Relaxed structures from a DFT study of Ag on Al's site in Al2O3 (R-3c)

They can include metastable forms and reference structures, such as a clean host or a free molecule. Learned potentials proposed many of the starting structures, and made any amorphous part.

A periodic cell (AgAl75O114, charge -2), relaxed in HSE06:
190
Lattice="4.7596 10.9917 -4.3321 7.1393 -9.6178 -4.3321 -11.8989 -1.374 -4.3321" pbc="T T T"
Al -0.008 -0.003 -11.073
Al -0.016 -2.739 -10.581
Al -2.38 1.355 -10.581
Al 2.379 1.369 -10.592
O -3.114 -5.397 -9.756
O -0.912 -4.161 -9.804
O -3.1 -2.874 -9.775
O 1.645 -2.855 -9.75
O -0.722 -1.248 -9.775
O -3.318 -0.001 -9.775
O 1.471 0.001 -9.756
O 6.219 0.005 -9.755
O -0.701 1.29 -9.804
O 4.033 1.265 -9.751
O -3.109 2.852 -9.75
O 4.031 -1.253 -9.748
O 1.656 2.841 -9.745
O -0.929 4.117 -9.745
O -3.136 5.357 -9.736
Al -4.757 -5.499 -8.897
Al -0.002 -5.489 -8.909
Al 2.381 -1.371 -8.897
Al 7.14 -1.372 -8.905
Al -4.763 2.747 -8.897
Al -0.006 2.742 -8.909
Al 4.757 2.748 -8.905
Al -2.429 6.847 -8.9
Al -2.38 -1.374 -8.757
Al -4.76 -8.248 -8.422
Al -2.379 -4.125 -8.446
Al 2.373 -4.112 -8.412
Al -4.763 0.001 -8.446
Al 0.002 0.002 -8.446
Al 4.763 0.002 -8.422
Al 9.519 0 -8.439
Al -2.386 4.11 -8.412
Al 2.372 4.104 -8.426
Al -4.769 8.253 -8.419
O -1.57 -2.712 -7.724
O -3.943 -1.407 -7.724
O -1.626 -0.004 -7.724
O -3.831 -9.623 -7.593
O -6.414 -8.359 -7.591
O -1.654 -8.356 -7.581
O -4.034 -6.774 -7.58
O 0.724 -6.752 -7.576
O -6.223 -5.516 -7.589
O -1.463 -5.509 -7.588
O 3.301 -5.471 -7.555
O -4.045 -4.262 -7.602
O 0.73 -4.237 -7.581
O 5.499 -4.225 -7.578
O -6.414 -2.636 -7.581
O 3.128 -2.632 -7.589
O 7.872 -2.636 -7.59
O 0.954 -1.373 -7.602
O 5.686 -1.375 -7.591
O 10.442 -1.374 -7.602
O -6.419 -0.101 -7.588
O 3.123 -0.108 -7.58
O 7.868 -0.113 -7.601
O -4.048 1.512 -7.602
O 0.743 1.487 -7.588
O 5.489 1.493 -7.593
O 10.247 1.486 -7.601
O 3.304 2.745 -7.581
O 8.06 2.744 -7.59
O -6.229 2.758 -7.58
O -1.456 2.75 -7.581
O -4.045 4.024 -7.589
O 0.725 4.002 -7.576
O 5.484 4.012 -7.578
O -6.412 5.611 -7.591
O -1.673 5.594 -7.555
O 3.106 5.593 -7.582
O -3.85 6.874 -7.578
O -6.413 8.135 -7.59
O -1.667 8.126 -7.569
O -4.027 9.731 -7.578
O 0.905 6.836 -7.517
Al -4.709 -2.721 -6.763
Al -0.049 -2.719 -6.763
Al -2.381 1.316 -6.763
Al -7.137 -6.882 -6.731
Al -2.388 -6.871 -6.736
Al 2.371 -6.851 -6.721
Al 4.768 -2.74 -6.731
Al 9.521 -2.74 -6.741
Al -7.136 1.382 -6.736
Al 2.385 1.367 -6.736
Al 7.146 1.368 -6.741
Al -4.771 5.499 -6.731
Al -0.013 5.478 -6.721
Al 4.755 5.496 -6.736
Al -2.377 9.621 -6.736
Al 2.386 -9.604 -6.262
Al -0.003 -5.483 -6.264
Al 4.768 -5.499 -6.254
Al -7.126 -1.379 -6.264
Al -0.011 2.739 -6.264
Al 4.764 2.75 -6.26
Al -9.523 2.75 -6.26
Al -2.382 6.878 -6.254
Al 2.365 6.868 -6.262
Al 7.133 6.863 -6.254
Al -4.775 -5.475 -6.243
Al 2.369 -1.398 -6.243
Al 7.156 -1.365 -6.249
Al -4.734 2.751 -6.243
Ag -2.38 -1.374 -5.739
O 6.372 0.121 -5.472
O 4.035 -9.73 -5.425
O 1.644 -8.134 -5.399
O 6.414 -8.137 -5.423
O -0.918 -6.873 -5.416
O 3.841 -6.863 -5.402
O -3.114 -5.665 -5.406
O 1.651 -5.624 -5.405
O 6.419 -5.613 -5.416
O -5.617 -4.072 -5.416
O -0.725 -4.015 -5.416
O 4.067 -4.021 -5.404
O -3.518 -3.079 -5.379
O 1.575 -2.828 -5.416
O -8.076 -2.741 -5.405
O 6.224 -2.745 -5.418
O -10.246 -1.479 -5.399
O -5.495 -1.487 -5.416
O -0.335 -1.508 -5.379
O 4.038 -1.49 -5.413
O -7.873 0.109 -5.416
O 1.702 0.135 -5.406
O -3.287 0.463 -5.379
O -10.439 1.37 -5.419
O -5.728 1.406 -5.406
O -0.92 1.38 -5.416
O 3.851 1.387 -5.412
O -7.886 2.641 -5.413
O 1.651 2.641 -5.416
O 6.403 2.647 -5.424
O -3.098 2.778 -5.416
O -5.489 4.241 -5.413
O -0.715 4.241 -5.405
O 4.027 4.233 -5.419
O -3.311 5.532 -5.403
O 1.462 5.49 -5.399
O 6.208 5.491 -5.416
O -0.737 6.758 -5.402
O 4.025 6.757 -5.423
O 6.414 8.348 -5.402
O 1.649 8.359 -5.425
O 3.835 9.614 -5.425
Al 4.761 -8.245 -4.573
Al -2.377 -4.165 -4.574
Al 2.423 -4.154 -4.568
Al -9.517 0.001 -4.572
Al -4.798 0.018 -4.574
Al 0.035 0.024 -4.574
Al 4.767 -0.003 -4.577
Al 2.38 4.119 -4.572
Al -2.375 4.175 -4.568
Al 4.758 8.243 -4.573
Al 2.376 -6.883 -4.087
Al -4.793 -2.814 -4.103
Al 0.074 -2.744 -4.103
Al 4.772 -2.748 -4.08
Al -7.151 1.389 -4.094
Al -2.42 1.435 -4.103
Al 2.399 1.376 -4.094
Al 0.012 5.499 -4.087
Al 4.756 5.498 -4.09
O -1.643 -2.866 -3.272
O -4.04 -1.267 -3.272
O -1.457 0.01 -3.272
O 3.101 5.381 -3.26
O 3.111 -5.398 -3.246
O 0.935 -4.133 -3.237
O 3.131 -2.872 -3.223
O 0.767 -1.261 -3.185
O -6.228 0.009 -3.25
O 3.31 0.001 -3.244
O -4.051 1.294 -3.185
O 0.742 1.267 -3.25
O -1.648 2.876 -3.237
O 3.11 2.862 -3.249
O 0.922 4.117 -3.246
Al -2.38 -1.374 -2.443
Al 2.401 -1.377 -2.389
Al 0.002 2.743 -2.404
Al 0.009 -0.013 -1.93

A periodic cell (AgAl75O114, charge -1, net moment 1 μB), relaxed in HSE06:
190
Lattice="4.7596 10.9917 -4.3321 7.1393 -9.6178 -4.3321 -11.8989 -1.374 -4.3321" pbc="T T T"
Al -0.003 0.002 -11.088
Al -0.005 -2.743 -10.592
Al -2.375 1.367 -10.591
Al 2.383 1.371 -10.595
O -3.111 -5.388 -9.752
O -0.915 -4.142 -9.78
O -3.098 -2.86 -9.761
O 1.648 -2.858 -9.75
O -0.717 -1.251 -9.785
O -3.32 -0.002 -9.781
O 1.471 -0.001 -9.757
O 6.219 0.002 -9.753
O -0.691 1.297 -9.82
O -3.109 2.852 -9.75
O -0.931 4.119 -9.751
O 4.032 -1.258 -9.747
O 4.034 1.263 -9.749
O 1.658 2.845 -9.748
O -3.133 5.364 -9.742
Al -4.76 -5.499 -8.901
Al 0 -5.492 -8.908
Al 2.382 -1.374 -8.903
Al 7.138 -1.374 -8.904
Al -2.363 -1.35 -8.86
Al -4.761 2.749 -8.902
Al -0.002 2.749 -8.916
Al 4.759 2.748 -8.904
Al -2.421 6.852 -8.903
Al 0.018 0.018 -8.461
Al -4.761 -8.246 -8.424
Al -2.381 -4.126 -8.44
Al 2.381 -4.119 -8.422
Al -4.769 0.006 -8.441
Al 4.763 0.001 -8.423
Al 9.517 -0.001 -8.435
Al -2.384 4.119 -8.421
Al 2.375 4.104 -8.425
Al -4.765 8.251 -8.423
O -1.633 0.042 -7.782
O -1.564 -2.682 -7.688
O -3.917 -1.408 -7.67
O -3.827 -9.621 -7.599
O -6.417 -8.355 -7.595
O -1.651 -8.355 -7.582
O -4.034 -6.769 -7.582
O 0.724 -6.753 -7.578
O -6.224 -5.511 -7.594
O -1.462 -5.502 -7.584
O 3.303 -5.484 -7.57
O -4.041 -4.255 -7.595
O 0.738 -4.24 -7.582
O 5.493 -4.23 -7.579
O -6.42 -2.639 -7.582
O 3.119 -2.633 -7.587
O 7.871 -2.635 -7.582
O 0.94 -1.365 -7.592
O 5.684 -1.373 -7.585
O 10.443 -1.375 -7.597
O -6.416 -0.105 -7.585
O 3.119 -0.109 -7.58
O 7.867 -0.114 -7.595
O -4.043 1.498 -7.589
O 0.746 1.493 -7.592
O 5.49 1.49 -7.587
O 10.246 1.487 -7.602
O 3.306 2.745 -7.58
O 8.059 2.748 -7.591
O -6.223 2.753 -7.58
O -1.45 2.766 -7.585
O -4.039 4.016 -7.588
O 0.729 4.004 -7.577
O 5.485 4.012 -7.579
O -6.412 5.609 -7.588
O -1.668 5.599 -7.564
O 3.105 5.595 -7.581
O -3.848 6.872 -7.581
O -6.41 8.134 -7.594
O -1.663 8.125 -7.572
O -4.026 9.731 -7.58
O 0.904 6.834 -7.516
Al -2.37 1.363 -6.769
Al -7.142 -6.877 -6.739
Al -2.386 -6.873 -6.737
Al 2.373 -6.856 -6.728
Al -4.76 -2.766 -6.73
Al 0.013 -2.741 -6.746
Al 4.766 -2.744 -6.736
Al 9.522 -2.742 -6.742
Al -7.136 1.379 -6.736
Al 2.385 1.372 -6.738
Al 7.144 1.372 -6.746
Al -4.766 5.496 -6.737
Al -0.014 5.476 -6.72
Al 4.753 5.494 -6.736
Al -2.378 9.618 -6.736
Al 2.383 -9.607 -6.257
Al -0.007 -5.489 -6.26
Al 4.763 -5.496 -6.257
Al -7.133 -1.375 -6.259
Al 2.383 -1.378 -6.254
Al 7.15 -1.369 -6.252
Al 0.001 2.742 -6.266
Al 4.763 2.749 -6.259
Al -9.52 2.751 -6.258
Al -4.747 2.75 -6.251
Al -2.38 6.873 -6.255
Al 2.362 6.865 -6.254
Al 7.131 6.865 -6.258
Al -4.772 -5.492 -6.249
Ag -2.378 -1.381 -6.094
O 4.032 -9.73 -5.424
O 1.645 -8.131 -5.405
O 6.412 -8.134 -5.423
O -0.919 -6.872 -5.415
O 3.837 -6.863 -5.411
O -3.116 -5.659 -5.408
O 1.648 -5.613 -5.411
O 6.415 -5.61 -5.418
O -5.6 -4.064 -5.429
O -0.734 -4.007 -5.418
O 4.045 -4.014 -5.413
O -3.495 -3.033 -5.356
O 1.515 -2.785 -5.423
O -8.074 -2.743 -5.41
O 6.22 -2.746 -5.418
O -10.246 -1.48 -5.406
O -5.492 -1.489 -5.416
O -0.487 -1.492 -5.356
O 4.035 -1.488 -5.415
O -7.869 0.112 -5.415
O 1.684 0.126 -5.408
O 6.39 0.117 -5.443
O -3.204 0.338 -5.362
O -10.439 1.374 -5.419
O -5.704 1.391 -5.408
O -0.916 1.373 -5.426
O 3.847 1.381 -5.413
O -7.876 2.639 -5.413
O 1.655 2.637 -5.415
O 6.405 2.643 -5.419
O -3.1 2.714 -5.421
O -5.488 4.238 -5.416
O -0.72 4.234 -5.408
O 4.028 4.233 -5.416
O -3.308 5.514 -5.41
O 1.46 5.488 -5.395
O 6.209 5.492 -5.416
O -0.738 6.754 -5.399
O 4.024 6.757 -5.422
O 6.412 8.35 -5.41
O 1.648 8.358 -5.419
O 3.834 9.614 -5.424
Al 4.758 -8.243 -4.577
Al -2.389 -4.169 -4.562
Al 2.398 -4.135 -4.573
Al -9.518 0.003 -4.574
Al -4.79 0.007 -4.559
Al 0.034 0.032 -4.556
Al 4.764 -0.003 -4.573
Al -2.376 4.149 -4.573
Al 2.381 4.119 -4.569
Al 4.758 8.242 -4.577
Al 2.376 -6.875 -4.09
Al -4.781 -2.805 -4.082
Al 4.763 -2.751 -4.088
Al 0.029 -2.745 -4.079
Al -7.146 1.384 -4.092
Al -2.4 1.412 -4.089
Al 2.398 1.378 -4.093
Al 0.008 5.497 -4.084
Al 4.757 5.496 -4.091
O -1.658 -2.863 -3.266
O -4.034 -1.267 -3.269
O -1.455 0.005 -3.265
O 3.106 5.383 -3.253
O 3.105 -5.39 -3.25
O 0.925 -4.128 -3.244
O 3.116 -2.867 -3.239
O 0.755 -1.26 -3.205
O -6.224 0.005 -3.247
O 3.308 0.002 -3.246
O -4.046 1.284 -3.207
O 0.74 1.268 -3.249
O -1.647 2.869 -3.244
O 3.111 2.863 -3.248
O 0.924 4.119 -3.244
Al -2.383 -1.374 -2.428
Al 2.394 -1.375 -2.395
Al 0.003 2.748 -2.403
Al 0.006 -0.009 -1.923

A periodic cell (AgAl75O114, charge +1, net moment 1 μB), relaxed in HSE06:
190
Lattice="4.7596 10.9917 -4.3321 7.1393 -9.6178 -4.3321 -11.8989 -1.374 -4.3321" pbc="T T T"
Al 0.004 0.002 -11.098
Al 0.012 -2.753 -10.603
Al -2.374 1.388 -10.606
Al 2.386 1.373 -10.593
O -0.712 -1.259 -9.775
O -3.314 0.01 -9.772
O 1.469 -0.005 -9.755
O -0.712 1.272 -9.774
O -3.108 2.859 -9.751
O -0.927 4.118 -9.751
O -3.115 -5.382 -9.749
O -0.926 -4.112 -9.735
O -3.105 -2.855 -9.749
O 1.653 -2.862 -9.749
O 4.035 -1.264 -9.745
O 6.219 -0.001 -9.749
O 4.034 1.26 -9.746
O 1.654 2.851 -9.747
O -3.117 5.378 -9.747
Al -2.363 -1.346 -9.009
Al -4.774 -5.502 -8.907
Al 0.002 -5.496 -8.903
Al 2.392 -1.382 -8.908
Al 7.137 -1.376 -8.906
Al 4.761 2.747 -8.905
Al -4.758 2.763 -8.909
Al 0.002 2.754 -8.912
Al -2.402 6.862 -8.9
Al -4.787 0.043 -8.45
Al 0.053 0.017 -8.463
Al -4.759 -8.244 -8.424
Al -2.404 -4.159 -8.448
Al 2.39 -4.126 -8.43
Al 4.761 0.001 -8.422
Al 9.518 0 -8.432
Al -2.38 4.132 -8.431
Al 2.38 4.104 -8.421
Al -4.76 8.246 -8.425
O -1.649 0.008 -7.73
O -3.833 -9.618 -7.59
O -6.413 -8.354 -7.589
O -1.653 -8.355 -7.58
O -4.032 -6.759 -7.582
O 0.725 -6.756 -7.579
O -6.22 -5.499 -7.587
O -1.461 -5.492 -7.578
O 3.306 -5.498 -7.584
O -4.036 -4.238 -7.583
O 0.741 -4.242 -7.582
O 5.489 -4.234 -7.58
O -6.422 -2.641 -7.58
O -1.587 -2.641 -7.626
O 3.109 -2.636 -7.581
O 7.868 -2.633 -7.58
O -3.873 -1.41 -7.617
O 0.925 -1.37 -7.585
O 5.684 -1.371 -7.577
O 10.442 -1.373 -7.585
O -6.409 -0.109 -7.579
O 3.111 -0.112 -7.579
O 7.869 -0.112 -7.583
O -4.032 1.488 -7.585
O 0.739 1.49 -7.586
O 5.491 1.484 -7.58
O 10.247 1.486 -7.591
O -6.216 2.748 -7.579
O 3.308 2.744 -7.579
O -1.448 2.771 -7.589
O 8.063 2.751 -7.591
O -4.031 4.008 -7.583
O 0.733 4.006 -7.577
O 5.489 4.008 -7.58
O -6.412 5.607 -7.58
O -1.657 5.607 -7.575
O 3.11 5.598 -7.579
O -3.841 6.869 -7.582
O -6.409 8.131 -7.592
O -1.66 8.129 -7.574
O -4.03 9.73 -7.581
O 0.916 6.849 -7.548
Al 9.52 -2.746 -6.754
Al -2.376 1.439 -6.758
Al 7.142 1.379 -6.759
Al -7.143 -6.869 -6.744
Al -2.382 -6.875 -6.735
Al 2.377 -6.866 -6.738
Al -4.816 -2.804 -6.709
Al 0.075 -2.771 -6.73
Al 4.762 -2.749 -6.741
Al -7.141 1.377 -6.734
Al 2.387 1.376 -6.737
Al -4.758 5.495 -6.742
Al -0.007 5.483 -6.727
Al 4.759 5.488 -6.732
Al -2.385 9.616 -6.733
Al -4.762 -5.515 -6.254
Al -0.003 -5.504 -6.254
Al 4.759 -5.495 -6.258
Al -7.147 -1.37 -6.254
Ag -2.374 -1.373 -6.288
Al 2.396 -1.361 -6.257
Al 7.134 -1.375 -6.262
Al -9.52 2.748 -6.256
Al -4.771 2.751 -6.256
Al 0.014 2.751 -6.261
Al 4.76 2.75 -6.258
Al -2.378 6.867 -6.254
Al 7.137 6.869 -6.257
Al 2.379 -9.615 -6.247
Al 2.37 6.863 -6.242
O 4.032 -9.73 -5.424
O 1.65 -8.131 -5.415
O 6.41 -8.133 -5.421
O -0.922 -6.872 -5.413
O 3.835 -6.868 -5.421
O -3.111 -5.633 -5.409
O 1.648 -5.606 -5.415
O 6.409 -5.61 -5.417
O -5.53 -4.042 -5.415
O -0.73 -3.997 -5.42
O 4.031 -4.009 -5.417
O -3.41 -2.916 -5.373
O -8.066 -2.747 -5.414
O 1.469 -2.746 -5.413
O 6.217 -2.747 -5.416
O -10.247 -1.485 -5.416
O -5.487 -1.497 -5.419
O -0.623 -1.473 -5.399
O 4.036 -1.484 -5.414
O -7.869 0.115 -5.413
O 1.663 0.119 -5.411
O 6.421 0.114 -5.401
O -3.16 0.2 -5.404
O -10.442 1.376 -5.415
O -5.689 1.376 -5.41
O -0.929 1.368 -5.432
O 3.846 1.375 -5.412
O -7.872 2.641 -5.412
O -3.109 2.644 -5.419
O 1.656 2.635 -5.412
O 6.411 2.645 -5.418
O -5.49 4.235 -5.416
O -0.726 4.228 -5.412
O 4.031 4.234 -5.412
O -3.303 5.495 -5.415
O 1.458 5.49 -5.402
O 6.213 5.499 -5.414
O -0.732 6.754 -5.407
O 4.027 6.758 -5.418
O 1.649 8.358 -5.417
O 6.41 8.355 -5.419
O 3.834 9.615 -5.424
Al 4.758 -8.241 -4.582
Al 2.388 -4.13 -4.57
Al -9.52 0.001 -4.574
Al 4.76 -0.002 -4.569
Al -2.375 4.131 -4.572
Al 2.381 4.121 -4.569
Al 4.76 8.243 -4.58
Al -2.372 -4.174 -4.544
Al -4.809 -0.007 -4.544
Al 0.03 0.047 -4.544
Al 2.377 -6.869 -4.093
Al -4.777 -2.777 -4.055
Al 0.01 -2.765 -4.056
Al 4.753 -2.752 -4.096
Al -7.151 1.382 -4.088
Al -2.375 1.397 -4.067
Al 2.396 1.382 -4.089
Al 0.003 5.495 -4.086
Al 4.759 5.495 -4.089
O 3.106 -5.385 -3.252
O -1.659 -2.86 -3.264
O 3.105 -2.862 -3.251
O -4.031 -1.266 -3.265
O -1.458 0 -3.266
O 0.923 -4.13 -3.246
O 0.731 -1.26 -3.244
O -6.224 0 -3.246
O 3.305 0.002 -3.246
O -4.035 1.262 -3.246
O 0.734 1.268 -3.249
O -1.644 2.865 -3.249
O 3.112 2.864 -3.246
O 0.926 4.123 -3.244
O 3.111 5.386 -3.244
Al -2.382 -1.375 -2.412
Al 2.384 -1.374 -2.404
Al 0.005 2.754 -2.401
Al 0.002 -0.002 -1.915

A periodic cell (AgAl75O114, charge +2), relaxed in HSE06:
190
Lattice="4.7596 10.9917 -4.3321 7.1393 -9.6178 -4.3321 -11.8989 -1.374 -4.3321" pbc="T T T"
Al 0.005 -0.003 -11.1
Al 0.015 -2.759 -10.606
Al -2.377 1.394 -10.606
Al 2.383 1.375 -10.591
O -3.12 -5.387 -9.753
O -3.116 -2.871 -9.762
O -0.715 -1.263 -9.762
O -3.308 0.012 -9.762
O 1.466 -0.008 -9.753
O 6.219 0 -9.75
O -3.106 5.386 -9.75
O -0.931 -4.107 -9.726
O 1.654 -2.862 -9.749
O 4.037 -1.264 -9.746
O -0.737 1.248 -9.726
O 4.031 1.26 -9.745
O -3.107 2.864 -9.749
O 1.648 2.854 -9.744
O -0.923 4.118 -9.749
Al -2.38 -1.374 -9.076
Al -4.781 -5.505 -8.911
Al 0.004 -5.499 -8.903
Al 2.398 -1.388 -8.911
Al 7.137 -1.376 -8.913
Al 4.761 2.746 -8.905
Al -4.757 2.771 -8.911
Al 0.001 2.753 -8.903
Al -2.394 6.868 -8.9
Al -2.413 -4.186 -8.46
Al 0.072 0.004 -8.46
Al -4.799 0.061 -8.46
Al -4.759 -8.243 -8.422
Al 2.392 -4.129 -8.434
Al 4.759 0.001 -8.422
Al 9.519 0 -8.433
Al -2.379 4.136 -8.434
Al 2.381 4.104 -8.419
Al -4.758 8.245 -8.425
O -3.841 -9.617 -7.579
O -6.408 -8.356 -7.579
O -1.657 -8.356 -7.578
O -4.031 -6.755 -7.58
O 0.725 -6.759 -7.579
O -6.216 -5.491 -7.581
O -1.461 -5.493 -7.578
O 3.306 -5.5 -7.585
O -4.032 -4.23 -7.583
O 0.742 -4.247 -7.584
O 5.488 -4.232 -7.583
O -6.429 -2.641 -7.584
O -1.591 -2.641 -7.634
O 3.104 -2.637 -7.581
O 7.864 -2.634 -7.589
O -3.872 -1.423 -7.634
O 0.92 -1.376 -7.583
O 5.681 -1.371 -7.579
O 10.441 -1.372 -7.582
O -6.407 -0.11 -7.578
O -1.677 -0.057 -7.634
O 3.106 -0.113 -7.58
O 7.87 -0.112 -7.582
O -4.028 1.486 -7.583
O 0.728 1.482 -7.578
O 5.489 1.483 -7.579
O 10.246 1.485 -7.582
O -6.215 2.747 -7.58
O 3.305 2.744 -7.578
O -1.453 2.767 -7.584
O 8.065 2.751 -7.589
O -4.028 4.008 -7.581
O 0.731 4.007 -7.579
O 5.489 4.007 -7.58
O -6.413 5.606 -7.579
O -1.649 5.614 -7.586
O 3.113 5.602 -7.579
O -3.838 6.869 -7.583
O 0.927 6.873 -7.586
O -6.41 8.128 -7.589
O -1.663 8.135 -7.578
O -4.035 9.731 -7.58
Al 9.514 -2.75 -6.768
Al 7.139 1.38 -6.768
Al -7.141 -6.866 -6.745
Al -2.381 -6.876 -6.735
Al 2.378 -6.866 -6.738
Al -4.84 -2.81 -6.73
Al 0.094 -2.786 -6.73
Al 4.757 -2.751 -6.745
Al -7.145 1.378 -6.735
Al 2.386 1.377 -6.735
Al -2.393 1.475 -6.73
Al -4.756 5.496 -6.745
Al -0.002 5.493 -6.738
Al 4.764 5.486 -6.73
Al -2.391 9.62 -6.73
Al -4.754 -5.521 -6.257
Al 0 -5.512 -6.254
Al 4.757 -5.494 -6.256
Al -7.154 -1.365 -6.254
Ag -2.38 -1.374 -6.338
Al 2.399 -1.356 -6.257
Al 7.121 -1.381 -6.274
Al -9.521 2.745 -6.259
Al -4.785 2.756 -6.257
Al 0.014 2.756 -6.254
Al 4.757 2.751 -6.259
Al -2.38 6.867 -6.256
Al 7.142 6.872 -6.255
Al 2.378 -9.615 -6.241
Al 2.379 6.867 -6.241
O 4.033 -9.73 -5.424
O 1.65 -8.13 -5.416
O 6.409 -8.133 -5.418
O -0.925 -6.872 -5.412
O 3.835 -6.87 -5.421
O -3.105 -5.614 -5.412
O 1.649 -5.605 -5.416
O 6.405 -5.611 -5.413
O -5.48 -4.018 -5.409
O -0.722 -3.993 -5.426
O 4.028 -4.009 -5.418
O -3.328 -2.825 -5.425
O -8.059 -2.747 -5.416
O 1.46 -2.736 -5.409
O 6.213 -2.748 -5.417
O -10.247 -1.486 -5.416
O -5.477 -1.499 -5.425
O -0.649 -1.469 -5.425
O 4.035 -1.483 -5.417
O -7.869 0.116 -5.412
O 1.655 0.118 -5.412
O 6.427 0.113 -5.394
O -3.163 0.173 -5.425
O -10.444 1.375 -5.413
O -5.69 1.375 -5.412
O -0.94 1.372 -5.425
O 3.844 1.375 -5.412
O -7.872 2.642 -5.412
O -3.12 2.634 -5.409
O 1.655 2.635 -5.412
O 6.414 2.648 -5.421
O -5.492 4.236 -5.417
O -0.73 4.231 -5.416
O 4.032 4.236 -5.413
O -3.302 5.493 -5.418
O 1.456 5.495 -5.416
O 6.216 5.503 -5.413
O -0.727 6.757 -5.421
O 4.03 6.761 -5.418
O 1.651 8.359 -5.424
O 6.411 8.358 -5.421
O 3.835 9.616 -5.424
Al 4.758 -8.241 -4.581
Al 2.389 -4.133 -4.568
Al -9.521 0 -4.573
Al 4.754 -0.001 -4.571
Al -2.375 4.135 -4.568
Al 2.381 4.124 -4.573
Al 4.762 8.244 -4.581
Al -2.346 -4.174 -4.539
Al -4.822 -0.003 -4.539
Al 0.028 0.056 -4.539
Al 2.378 -6.869 -4.093
Al 4.747 -2.754 -4.102
Al -7.156 1.382 -4.087
Al 2.395 1.385 -4.087
Al 0 5.494 -4.093
Al 4.759 5.495 -4.09
Al -4.791 -2.751 -4.046
Al 0.018 -2.773 -4.045
Al -2.368 1.403 -4.045
O 3.109 -5.384 -3.251
O -1.651 -2.856 -3.27
O 3.102 -2.861 -3.253
O -4.028 -1.263 -3.27
O 0.724 -1.259 -3.254
O -1.46 -0.002 -3.27
O -4.031 1.257 -3.254
O 0.926 -4.133 -3.245
O -6.225 0 -3.247
O 3.303 0.004 -3.247
O 0.732 1.27 -3.247
O -1.643 2.869 -3.245
O 3.111 2.865 -3.246
O 0.925 4.125 -3.248
O 3.111 5.387 -3.247
Al -2.38 -1.374 -2.409
Al 2.383 -1.374 -2.406
Al 0.007 2.757 -2.398
Al 0.003 0.001 -1.909
